DFT results

We ran HSE06 hybrid DFT on the (10-11) surface of Ti2N (space group P-31m) (9.7 Å film) and found that its work function is 2.9 eV.
When Mo8Nb2Hf (110) (space group C2/m, #12) (9.3 Å thick layer) is calculated with HSEsol, the work function is 3.7 eV.
We ran optB88-vdW on a (10-10) film of Zr6AlAs2 (about 13 Å thick (on the ordered crystal's own axes)) and found that its work function is 3.7 eV.
We ran HSE06 hybrid DFT on Pd6Ca2Si (0001) (space group R-3m, #166) (15.1 Å thick layer) and found that its work function is 4.4 eV.
We ran HSEsol+SOC on Ga2Ta4N (100) (space group Pbam, #55) (10.8 Å thick layer) and found that its work function is 4.5 eV.
We ran r2SCAN meta-GGA on Ni5Fe4Mn (110) (space group P4/m, #83) (15.6 Å thick layer) and found that its work function is 4.2 eV.
When the (101) surface of FeCo3Ga2 (space group P4/mmm) (5.4 Å film) is calculated with HISS, the work function is 4.2 eV.
We ran rVV10 on a 2D form of SnNi5Se2 (space group I4/mmm, #139) (number of layers: 1) and found that its work function is 4.8 eV.
When AuPdBa4 (001) (space group C2/c, #15) (12.7 Å thick layer) is calculated with r2SCAN meta-GGA, the work function is 2.4 eV.
When a thin film exposing the (010) face of Sn2Al2GaRhSc3 (~12 Å slab cut parallel to {10-10} of the hexagonal parent structure, with Zr occupying the outermost Sc sites) is calculated with HSE06 hybrid DFT, the work function is 3.8 eV.
When the (110) surface of CrTiCN (space group P4mm) (10.4 Å film) is calculated with DFT (PBEsol) (remark: doubtful), the work function is 3.9 eV.
We ran r²SCAN+rVV10 on RhW (110) (space group P4/mmm, #123) (11.6 Å thick layer) and found that its work function is 4.6 eV.
We ran r2SCAN meta-GGA on RuNb3 (001) (space group Cmcm, #63) (4.5 Å thick layer) and found that its work function is 4.3 eV.
We ran DFT (PBEsol) on IrSr2 (110) (space group Fm-3m, #225) (7.6 Å thick layer) and found that its work function is 2.9 eV.
When In2PtIrMg4 (11-20) (space group P-6m2, #187) (11.5 Å thick layer) is calculated with r2SCAN meta-GGA, the work function is 4.3 eV.
When the (101) surface of La2Au2Al (space group P4/mbm) (10.8 Å film) is calculated with optB88-vdW, the work function is 2.4 eV.
When Sn2Ag2Ba3 (001) (space group C2/m, #12) (7.8 Å thick layer) is calculated with r2SCAN meta-GGA, the work function is 2.6 eV.
We ran DFT-LDA on Ni6Pt2Fe (100) (space group C2/m, #12) (7.7 Å thick layer) and found that its work function is 4.7 eV.
When the (100) surface of Zn2In3 (space group P4/mbm) (10.8 Å film) is calculated with DFT-LDA, the work function is 4.2 eV.
When Gd2B3C2 (010) (space group Cmmm, #65) (13.6 Å thick layer) is calculated with HSE06 hybrid DFT, the work function is 5.3 eV.
When AgPtZr4 (101) (space group P4/mmm, #123) (9.5 Å thick layer) is calculated with HSE06 hybrid DFT, the work function is 3.1 eV.
We ran r2SCAN meta-GGA on Nb2CN (11-20) (space group P3m1, #156) (7.7 Å thick layer) and found that its work function is 3.6 eV.
When Al3CuRu (110) (space group I4mm, #107) (4.4 Å thick layer) is calculated with BLYP, the work function is 4.2 eV.
When RuLaMg (10-10) (space group P-62m, #189) (12.5 Å thick layer) is calculated with DFT (PBEsol), the work function is 2.9 eV.
When FeCoScGe2 (100) (space group I-4m2, #119) (3.9 Å thick layer) is calculated with HISS (remark: doubtful), the work function is 4.5 eV.
We ran HSE06 hybrid DFT on the (100) surface of ZrAu2 (space group I4/mmm) (7.1 Å film) and found that its work function is 4.0 eV.
We ran HSEsol+SOC on Pd2CaGeSi (100) (space group I4mm, #107) (8.4 Å thick layer) and found that its work function is 4.1 eV.
When In3Sb2 (10-10) (space group P-3m1, #164) (12.7 Å thick layer) is calculated with DFT-LDA, the work function is 4.4 eV.
We ran N12-SX on a Cl-on-Te substitution (Cl_Te) in a sheet of Sc2PTe2 (12.5% Cl-doped) and found that its work function is 5.6 eV.
When Cu2Pt3W (101) (space group P4/mmm, #123) (8.0 Å thick layer) is calculated with r2SCAN meta-GGA, the work function is 5.2 eV.
When a sheet of WSnS4 (space group Pmmn) (4 layers) is calculated with vdW-DF3-opt1, the work function is 6.1 eV.
When a thin film exposing the (10-10) face of AuV6 (~10 Å slab cut parallel to {541} of the cubic parent structure, with Nb occupying the outermost V sites) is calculated with DFT (PBEsol), the work function is 4.2 eV.